Calculated properties

- ordered W0.75Mo0.25O3 (space group I4mm, tetragonal), (100) in-plane biaxial strain of +0.75%: DFT-PBEsol volume 14 Å³ per atom
- NbP (space group P-6m2, hexagonal): AM05 volume 16 Å³ per atom